DFT results

Compound	Functional	log10 kf(200 °C) in s⁻¹	log10 kf(300 °C) in s⁻¹	log10 kf(400 °C) in s⁻¹	Common logarithm of the rate constant of the back reaction in s⁻¹ per site, at 300 °C and unit coverages	Reactive sticking coefficient at 300 °C (log10)
conversion of the ring species cyclo[C(CH2CH3)CH2CH2CHCHCH]* to cyclo[C(CH2CH3)CH2CHCHCHCH]* with release of H* onto Mo(321)	harmonic transition-state theory on RPBE//rev-vdW-DF2	8.2	9.1	9.7	3.1	-0.1